First-principles data

Task: estimate the PBEsol result for AlBP2 [R3m] (at 8 GPa).
Answer: lowest optical phonon frequency at Γ (imaginary shown as negative) 111.7 1/cm

Task: estimate the PBEsol result for HfPtAl [P6<sub>3</sub>/mmc] (at the lattice parameters of TiPtAl).
Answer: lowest optical phonon frequency at Γ (imaginary shown as negative) 97.88 1/cm

Q: What does LDA give for Cu<sub>2</sub>CdSnS<sub>2</sub>Te<sub>2</sub> [Fmm2] (external pressure of 2 GPa)?
A: The lowest optical phonon frequency at Γ (imaginary shown as negative) is 39.00 1/cm.

Task: estimate the PBEsol result for W<sub>2</sub>Ni [Cmmm] (at the lattice parameters of W<sub>2</sub>Mo).
Answer: lowest optical phonon frequency at Γ (imaginary shown as negative) -55.65 1/cm

Q: What does r²SCAN+D3(BJ)-ATM give for ScZn<sub>2</sub>BiO<sub>6</sub> [R3]?
A: The lowest optical phonon frequency at Γ (imaginary shown as negative) is 104.4 1/cm, the average high-frequency dielectric constant is 5.021 and the static refractive index n(0) averaged over directions is 2.241.

Q: What does HSE06 give for BaAu<sub>2</sub>GeTe<sub>4</sub> [I222]?
A: The lowest optical phonon frequency at Γ (imaginary shown as negative) is 19.20 1/cm.

Q: What does PET-MAD-S 1.6 (machine-learned potential) give for MoP<sub>2</sub> (molybdenum diphosphide) [Fd-3m]?
A: The lowest optical phonon frequency at Γ (imaginary shown as negative) is -65.17 1/cm.

Q: What does PET-OMAD-S+D3(BJ) (machine-learned potential) give for HfOsIrAl [F-43m]?
A: The lowest optical phonon frequency at Γ (imaginary shown as negative) is 180.4 1/cm, the κ<sub>l</sub>,avg (300 K) is 28.98 W/mK and the mean phonon thermal conductivity κ<sub>ph</sub> at room temperature, excluding phonon-isotope scattering is 29.61 W/mK.

Q: What does PBEsol give for CeScSi [I4/mmm] (-3% equibiaxial strain in (001), other strain components zero)?
A: The lowest optical phonon frequency at Γ (imaginary shown as negative) is 56.34 1/cm.

Q: What does HSE06 give for Hf2MnAu [P4/mmm]?
A: The lowest optical phonon frequency at Γ (imaginary shown as negative) is 86.33 1/cm.

Q: What does r2SCAN give for Sr<sub>2</sub>Bi<sub>2</sub>O<sub>7</sub> [Imma] ((010) biaxial strain, ε = +1%)?
A: The lowest optical phonon frequency at Γ (imaginary shown as negative) is 53.78 1/cm.

Task: estimate the r2SCAN result for Ta<sub>2</sub>Os [P-3m1].
Answer: lowest optical phonon frequency at Γ (imaginary shown as negative) 143.2 1/cm

Q: What does rVV10 give for RbVOBr<sub>3</sub>Cl [P1]?
A: The lowest optical phonon frequency at Γ (imaginary shown as negative) is 54.54 1/cm.

Task: estimate the PET-MAD-S 1.6 (machine-learned potential) result for TiPd<sub>2</sub> [I4/mmm] ([001] axis strained by -3%, remaining dimensions unchanged).
Answer: lowest optical phonon frequency at Γ (imaginary shown as negative) 151.4 1/cm

Task: estimate the r²SCAN+D3(BJ) result for C2N2 [Pbca] (at 2 GPa).
Answer: lowest optical phonon frequency at Γ (imaginary shown as negative) 68.17 1/cm

Task: estimate the r²SCAN+D3(BJ) result for InGaS2 [R3m] (+1% uniaxial strain along [0001]).
Answer: lowest optical phonon frequency at Γ (imaginary shown as negative) 19.66 1/cm

Task: estimate the r²SCAN+rVV10 result for PbBr<sub>3</sub> [C2/m] (strained +2.25% in shear between [100] and [010]).
Answer: lowest optical phonon frequency at Γ (imaginary shown as negative) 27.59 1/cm

Task: estimate the r2SCAN result for K2AlInO4 [P2/m] (on the lattice of K2ScInO4).
Answer: lowest optical phonon frequency at Γ (imaginary shown as negative) -88.68 1/cm, average high-frequency dielectric constant 3.418 and static refractive index n(0) averaged over directions 1.849

Q: What does HSEsol give for SrCuF<sub>4</sub> [I4/mcm]?
A: The lowest optical phonon frequency at Γ (imaginary shown as negative) is 79.01 1/cm.

Q: What does PBEsol give for Ga<sub>3</sub>Al<sub>2</sub>As<sub>4</sub>Sb [R3m]?
A: The lowest optical phonon frequency at Γ (imaginary shown as negative) is 40.70 1/cm, the κ<sub>l</sub>,avg (300 K) is 20.98 W/mK, the lattice thermal conductivity perpendicular to the c axis at room temperature is 23.63 W/mK, the c-axis lattice thermal conductivity at room temperature is 15.67 W/mK and the mean phonon thermal conductivity κ<sub>ph</sub> at room temperature, excluding phonon-isotope scattering is 21.28 W/mK.

Q: What does PBEsol give for stannite CuZn2InS4 [I-42m] (+1.6% uniaxial strain along [110])?
A: The lowest optical phonon frequency at Γ (imaginary shown as negative) is 81.48 1/cm.

Task: estimate the SevenNet-l3i5 (machine-learned potential) result for NbMoSi<sub>4</sub> [C2/m] (external pressure of 6 GPa).
Answer: lowest optical phonon frequency at Γ (imaginary shown as negative) 166.8 1/cm

Q: What does r2SCAN give for Ta2Ni3Ir [R-3m] (on the lattice of Ta2CoNi3)?
A: The lowest optical phonon frequency at Γ (imaginary shown as negative) is -55.14 1/cm.

Task: estimate the PET-OMat-S (machine-learned potential) result for Cu<sub>2</sub>HgZrSe<sub>2</sub>Te<sub>2</sub> [Fmm2] ((100) biaxial strain, ε = +1%).
Answer: lowest optical phonon frequency at Γ (imaginary shown as negative) 28.97 1/cm

Q: What does MACE-MPA-0 (machine-learned potential) give for SrLuAgSe<sub>3</sub> [Cmcm]?
A: The lowest optical phonon frequency at Γ (imaginary shown as negative) is 39.32 1/cm.

Q: What does PBEsol give for InN [F-43m] (-1.6% biaxial strain in the (001) plane)?
A: The lowest optical phonon frequency at Γ (imaginary shown as negative) is 452.5 1/cm.

Q: What does r2SCAN give for GdIrSi<sub>3</sub> [I4mm]?
A: The lowest optical phonon frequency at Γ (imaginary shown as negative) is 97.74 1/cm.

Q: What does PET-MAD-S 1.6 (machine-learned potential) give for Ti4InAlC2 [P-6m2]?
A: The lowest optical phonon frequency at Γ (imaginary shown as negative) is 87.05 1/cm.

Task: estimate the r2SCAN result for Mg3BN3 [P63/mmc] (+1.5% biaxial strain in the (0001) plane, other dimensions held).
Answer: lowest optical phonon frequency at Γ (imaginary shown as negative) 54.93 1/cm

Task: estimate the MACE-MPA-0 (machine-learned potential) result for zircon-type scandium vanadate [I4<sub>1</sub>/amd] (external pressure of 4 GPa).
Answer: lowest optical phonon frequency at Γ (imaginary shown as negative) 109.0 1/cm

Q: What does HSE12s give for BaTa<sub>2</sub>S<sub>6</sub> [P-31m]?
A: The lowest optical phonon frequency at Γ (imaginary shown as negative) is -50.65 1/cm.

Task: estimate the r2SCAN result for Au<sub>2</sub>CrO<sub>2</sub> [P-3m1] ((0001) biaxial strain, ε = +1%).
Answer: lowest optical phonon frequency at Γ (imaginary shown as negative) 18.81 1/cm